DFT results

Hg4O2TeS (Cm, #8) by DFT (PBEsol) => formation energy from the elements -0.17 eV atom⁻¹
La2IrPd (Amm2, #38) by DFT (r2SCAN) => electrical resistivity at 300 K 24.0 μΩ cm